CdSnMoO6 (P312), (11-20)-oriented surface, 8.0 Å film
functional: HSE06@PBE
theoretical VBM–CBM gap: 3.50 eV